Simulation summary

1. F4 La2 Li1 O8 Ta2 Y1 (space group C2/c, no. 15), ion: Bi3+, site: Y: r2SCAN with spin-orbit coupling, ΔSCF scaled to measurement A-band (¹S_0 → ³P_1) absorption energy EA of trivalent bismuth 4.50 eV
2. NaGdCd10O8S4 (space group P1): r2SCAN volume 19.0 Å³ per atom
3. SrCd2Sb2 (space group P-3m1): HSE06 with spin-orbit coupling ΔEg (smallest vertical gap minus band gap, HSE06 with SOC) 0.05 eV, SOC-induced band gap narrowing (HSE06) 0.25 eV
4. Ba3Cu2Sc2O5Te2 (space group I4/mmm), (001) surface: r2SCAN specific surface energy 0.71 J m⁻²